Calculated properties

gaseous SiMe3(iPr) (name: isopropyltrimethylsilane) was studied in G0W0@ωB97X-D3(BJ)//ωB97X-D3(BJ), where its binding energy of occupied level 7 counted down from the HOMO, degenerate levels counted once equals 14.3 eV, its binding energy of occupied level 8 counted down from the HOMO, degenerate levels counted once equals 14.8 eV, its binding energy of occupied level 9 counted down from the HOMO, degenerate levels counted once equals 15.3 eV, its binding energy of occupied level 10 counted down from the HOMO, degenerate levels counted once equals 16.0 eV and its binding energy of occupied level 11 counted down from the HOMO, degenerate levels counted once equals 19.2 eV.
Within optB88-vdW//rev-vdW-DF2, Ru(acac)2(CO)2* → Ru(CH3C(O)CHC(CH2)O)(acac)(CO)2* + H* on Si-modified Ru(0001) (Si coverage 12.6 nm⁻²) (1.59 nm² cell, acac: acetylacetonate) (remark: the same calculation in rev-vdW-DF2 missed its lab check on clean surfaces' barriers; the surface itself rearranges; an adsorbed state may be short-lived; the layer has a lower arrangement that the search missed; the search may have missed a lower arrangement of the layer; DFT didn't follow the whole path) is found to have an Ea from the adsorbed reactant of 1.01 eV.
Within PBEsol on r2SCAN+rVV10 geometries, an unsupported w-ZnO(10-10) film (P6_3mc, 6 cation layers) ((2×1) slab cell, clean, 1 Ga-for-Zn and 1 N-for-O substitutions per 34 Å² surface unit cell, dopants in the subsurface cation layer (second from the surface)) (remark: the same calculation in r2SCAN+rVV10 missed its lab check) is found to have an E_seg(Ga) vs. slab center, negative means segregation is favored of -0.099 eV per Ga.
the third transition state in the aqueous cleavage of the Ge-N bond of GeF3-NH2 (a cluster model of the oxidised surface of a nitride of Ge) by HCl (3 further explicit waters, etchant at 1 mol/L, its parts already together, associative path; at this point: Ge-O forms) was studied in ωB97M-V/SMD//B3LYP-D4, where its Wiberg bond index of the Ge–N bond to the leaving group equals 0.58, its intrinsic atomic orbital (IAO) charge on the Ge center equals 1.69 e, its charge of the departing N atom in the intrinsic atomic orbital basis equals -0.74 e and its Ge-O Wiberg bond order (forming bond) equals 0.04.
Within HSE06, C substituting for O (C_{O}) in cassiterite (tin dioxide) (spin state with total moment 0 μB for defect charge +6 and 1 μB for defect charge +5) (remark: it has rearranged away from the named sites; the same atoms are lower as another defect; one charge is never the lowest (negative U); an unsure charge correction; such values missed their lab check) is found to have an E_rel (q = +6, from the q = +5 geometry) of 0.86 eV, a Huang-Rhys parameter for charge state +6, from the relaxed geometry of charge state +5 of 30, an effective vibrational energy ħΩ of the charge +6 state along the +6/+5 configuration coordinate of 22 meV and an effective vibrational energy ħΩ of the charge +5 state along the +6/+5 configuration coordinate of 18 meV.
Ba substituting for Si (Ba_{Si}) in hafnon (hafnium silicate) was studied in r2SCAN, where its Q_Bader(Ba), q = +3 equals 1.58 e, its Q_Bader(Ba), q = +2 equals 1.58 e, its Q_Bader(Ba), q = +1 equals 1.56 e, its Q_Bader(Ba), q = 0 equals 1.52 e and its Q_Bader(Ba), q = -2 equals 1.49 e.
a regular Si-Si bond near the SiO2/Si0.75Ge0.25(001) interface with Si0.75Ge0.25 strained to Si (1.5 Å into the Si0.75Ge0.25 from interface 1, total charge 0, reaction: Si-Si + HF → Si-F + H-Si) was studied in HISS + transition-state theory with a kT/h prefactor (remark: one path at one site in one model; more than one step, with one saddle converged; not checked against measurements), where its log10 of the ZPE-corrected reverse rate constant in s⁻¹ at 125 °C equals -11.2 and its log10 of the ZPE-corrected reverse rate constant in s⁻¹ at 400 °C equals -1.1.
Within detailed balance with unit sticking on RPBE//rev-vdW-DF2, Al(C2H5)Cl2 adsorbed on Al-terminated D023-ZrAl3(110) (remark: the same calculation in rev-vdW-DF2 missed its lab check on binding energies) is found to have a common logarithm of the desorption rate coefficient k_des in s⁻¹ at 200 °C of 7.2, a common logarithm of the desorption rate coefficient k_des in s⁻¹ at 300 °C of 9.0 and a common logarithm of the desorption rate coefficient k_des in s⁻¹ at 400 °C of 10.2.
An O atom (bonded to 4 Zn; 3.63 Å from the defect) at interstitial H (charge -1; as a hydroxyl; nearest metals Ga at 2.4 Å, Ga at 2.6 Å, Zn at 2.6 Å, Zn at 2.8 Å and Zn at 3.0 Å) in a-Ga-Zn-O (cation ratio Ga:Zn = 1:2) was studied in HSE06 on r2SCAN geometries (remark: such values missed their lab check; a learned potential made the glass; metals trap two of the electrons, and in HSE06 such forms are almost never as stable as charge +1), where its ¹⁷O QCC (C_Q) equals -1.49 MHz.
Within rev-vdW-DF2, the reaction CHOH* → HCO* + H* on Si-terminated Mo5Si3(110) (remark: not checked against measurements) is found to have a surface reaction energy ΔE, each adsorbate in its own cell of -0.72 eV.
Within PBEsol ΔSCF on r2SCAN+rVV10 geometries, a Cl atom (in Cl3Hf; bonded to Hf) of reacted HfCl4 (split into Cl3Hf (on Ga and O) and Cl (on Ga)) on bare β-Ga2O3(010) (coverage 0.73 per nm²) (remark: its lab check passed, but had no case like this; the surface is metastable, as it has a lower form; other products may be lower) is found to have a Cl 2p3/2 binding energy (referenced to the vacuum level of the adsorbate-free surface, calibrated to one measured line) of 203.79 eV.
An O atom (bonded to 3 In and 1 Zn at 2.03 to 2.20 Å) in a-In-Zn-O (cation ratio In:Zn = 2:1) (defect-free, melt-quenched sample 8) was studied in r2SCAN with semicore states (remark: such values missed their lab check; a learned potential made the glass), where its ¹⁷O QCC (C_Q) equals -2.60 MHz.
Within HSE06, H on As's site in Ga7AlAs8 (space group F-43m) (an ordered alloy, on the 16e site with 4 Ga neighbours at a mean 2.46 Å) (remark: spin-orbit coupling matters here, and is left out) is found to have a (2+/0) charge transition level above the VBM of 0.63 eV, a (2+/0) charge transition level below the CBM of 0.85 eV, a (0/2−) charge transition level above the VBM of 1.13 eV and a (0/2−) charge transition level below the CBM of 0.36 eV.
a shorted capacitor of polar (Pca21) Hf0.5Zr0.5O2 (001) between W(110) electrodes (8 cation planes thick, ordered alloy, bcc W strained to fit the film, single domain, polarization counted from cubic fluorite, with Ge in place of all the outermost cations at its top interface) was studied in PBEsol with a finer k-mesh on r2SCAN+rVV10 geometries (remark: not checked against measurements; an interface reacted), where its Eup − E_down per unit area equals -0.09 J m⁻².
CoCl2 adsorbed on Co/Si-terminated CoSi(100) precovered with 6.8 CH3 per nm² (1.17 nm² cell) was studied in optB88-vdW//rev-vdW-DF2 (remark: the same calculation in rev-vdW-DF2 missed its lab check on clean surfaces; the layer rearranges into a higher form than its reference, and a lower one may exist), where its adsorption energy E_ads (negative = bound) equals -2.73 eV and its ΔE_ads relative to the clean surface (positive = weaker adsorption) equals 1.12 eV.
Within r2SCAN, interstitial O in amorphous Ga-Zn oxide (Ga:Zn = 5:1) (at a site where it rests at charge 0 as a peroxide ion, with O bonded to Ga at 2.00 Å, Zn at 2.32 Å, and O bonded to Ga at 1.89 Å, Ga at 1.93 Å) (remark: a learned potential made the glass; not checked against measurements, and a related check on crystals missed; a single hole may be bound too weakly; one site in one model) is found to have a (0/1−) charge transition level below the CBM of 1.43 eV, a (0/1−) charge transition level above the VBM of 0.70 eV and a (1−/2−) charge transition level above the VBM of 0.47 eV.